DFT results

At the r2SCAN+rVV10 level, tetragonal P42/nmc HfO2 in which N replaces 1.56% and H replaces 1.56% of the anions (stress-free, Hf32O62NH cell) shows an effective coordination number (ECN) of Hf of 6.7, an average length of bonds to Hf of 2.140 Å, an effective coordination number (ECN) of O of 3.3, an average length of bonds to O of 2.141 Å, an effective coordination number (ECN) of N of 3.8 and an average length of bonds to N of 2.119 Å.